Simulation summary

Calculations on Cu4AlTa (F-43m) with r2SCAN+rVV10 yield an energy of formation of 0.05 eV/atom. Calculations on CuY4La (P4/mmm) with SG4 yield a volume of 28.2 Å³/atom. Calculations on Cs2SnCl3Br (I4mm) with GGA-PBEsol yield a mean electron mass of 0.24 m_e. Calculations on Sr2TeBr2 (R-3m) with LDA yield a mean electron mass of 0.55 m_e. With r²SCAN, we obtain for NbV5C2N4 (Amm2) a volume of 9.7 Å³/atom. Calculations on Ca2Rb2AsSb (P4mm) with HSE06 yield a computed band gap of 2.02 eV. Calculations on RuY2Si2 (P4/mbm) with AM05 yield an energy of formation of -0.81 eV/atom. Calculations on GaNb2SnSb2 (P-4m2) with r²SCAN yield a lowest optical phonon at the zone centre (negative if imaginary) of 92.60 cm⁻¹.